Simulation summary

gas-phase conversion of TaHF4 to TaH2F3 via protonolysis by H2 with release of HF by ωB97X-D3(BJ) -> length of the new tantalum–hydrogen bond in the first reaction product 1.75 Å, BO_Mayer(Ta–H) of the new bond in product 1 0.97, Hirshfeld charge of Ta in the first product 0.84 e, d(H–F) of the new bond in the second product 0.93 Å, Mayer bond order of the new H-F bond in the second product 0.97
the transition state of the gas-phase protolysis TaH3Cp2 + CH3C(O)OH → TaH2(CH3C(O)O)Cp2 + H2, singlet path by ωB97X-D3(BJ) -> breaking tantalum–hydrogen bond distance 1.86 Å, order of the breaking tantalum-hydrogen bond from Mayer analysis 0.58, breaking hydrogen–oxygen bond distance 1.17 Å, order of the breaking hydrogen-oxygen bond from Mayer analysis 0.51, forming Ta–O bond length 2.18 Å, forming-bond Ta-O Mayer BO 0.52
reactant complex of the gas-phase protolysis TaH3Cp2 + HI → TaH2Cp2I + H2, S = 0 by ωB97X-D3(BJ) -> distance between the Ta and H atoms whose bond is broken in the reaction 1.78 Å, Mayer bond index of the Ta-H bond that the reaction cleaves 0.77, distance between the H and I atoms whose bond is broken in the reaction 1.68 Å, Mayer bond index of the H-I bond that the reaction cleaves 0.79, Ta–I distance (bond formed in the reaction) 4.29 Å, Mayer bond order of the new Ta–I bond made by the reaction 0.10